Calculated properties

Na2PdSe2O8 (P-1), mobile holes (h⁺) by r²SCAN + SOC (remark: The holes are so heavy that they may hop rather than move in bands, which the calculation assumes) → thermoelectric power (TEP) at room temperature with doping of 1e+18 per cubic centimetre 796 uV/K, thermoelectric power (TEP) at room temperature with doping of 1e+19 per cubic centimetre 597 uV/K, thermoelectric power (TEP) at room temperature with doping of 1e+20 per cubic centimetre 398 uV/K, thermoelectric power (TEP) at room temperature with doping of 1e+21 per cubic centimetre 195 uV/K
Fe3Al2Si3O12 (Cc) by r²SCAN+U and HSE06 → maximum thickness-shear-mode (TSM) coupling coefficient k² 0.1 %, maximum effective transverse piezoelectric stress constant of a clamped thin film 0.11 C m⁻², highest piezoelectric harvester figure of merit 0.1 GPa
CuCrHfS4 (Imma), at 300 K by r²SCAN → cubic anharmonic force as a percentage of the harmonic force at classical thermal displacements 19, percentage share of four-phonon interactions in the scattering of heat-conducting phonons 8, percentage of κ_lat carried by phonon coherences 3
TiDy2O5 (Pnma) by r²SCAN → average volume per atom 13.3 Å3/atom
ZrAuF6 (P-1) by r²SCAN+rVV10 (remark: has imaginary modes; without LO-TO splitting) → highest phonon wavenumber at q = 0 (without LO–TO splitting) 612 cm^-1
Ti2TeSe6 (C2/m), holes by r²SCAN + SOC (remark: The undoped crystal's own electrons and holes change the coefficient by 10 μV/K or more up to 10¹⁹ per cm³ at 300 K, up to 10²⁰ at 600 K and up to 10²⁰ at 900 K, and the second set's often at heavier doping and lower temperature too. Those values hang on the gap, and on giving electrons and holes the same relaxation time. r2SCAN usually makes a gap too narrow. HSE06 gives these bands a gap of 0.38 eV) → thermoelectric power (TEP) at 900 K with doping of 1e+18 per cubic centimetre 16 uV/K, thermoelectric power (TEP) at 900 K with doping of 1e+19 per cubic centimetre 22 uV/K, thermoelectric power (TEP) at 900 K with doping of 1e+20 per cubic centimetre 72 uV/K, thermoelectric power (TEP) at 900 K with doping of 1e+21 per cubic centimetre 92 uV/K
WSnZnO6 (P-31c) by r²SCAN → static dielectric constant 29.4
GdK2F5 (Pnma), 300 K by r²SCAN → cubic anharmonic force as a percentage of the harmonic force at classical thermal displacements 23, percentage share of four-phonon interactions in the scattering of heat-conducting phonons 12, percentage of κ_lat carried by phonon coherences 29
AlSiP (R3m) by HSE06 + SOC → Seebeck coefficient at zero doping and T = 900 K -339 uV/K
AlZn2AgSe4 (I-42m) by r²SCAN (remark: signs depend on the cell's orientation) → Pockels coefficient r41 2.52 pm/V, Pockels coefficient r63 2.30 pm/V
GaCa3Na3P4 (P63mc) by r²SCAN → static dielectric constant 14.4
ZnNdSbO (P4/nmm), 300 K by r²SCAN → κ_ph 3.4 W m⁻¹ K⁻¹, isotopically pure lattice thermal conductivity 3.5 W m⁻¹ K⁻¹, phonon thermal conductivity κ_ph in grains of size 100 nm 2.6 W m⁻¹ K⁻¹, lattice component of thermal diffusivity 1.9 mm²/s, C_V per unit volume 1.82 MJ/(m³ K), mode-heat-capacity-weighted average anharmonic linewidth as a percentage of frequency 2.5